## monoclinic CePtBr6 (cerium platinum bromide) (No. 12)
r²SCAN+rVV10 results
me*: 22.00 mₑ

## monoclinic Rh2Se2BrCl (No. 8)
r²SCAN+rVV10 results
me*: 0.56 mₑ

## orthorhombic KNbV2O8 (potassium niobium vanadium oxide) (No. 62)
DFT-r2SCAN results
me*: 3.00 mₑ

## monoclinic SrY2F8 (strontium yttrium fluoride) (No. 12)
DFT-r2SCAN results
me*: 1.20 mₑ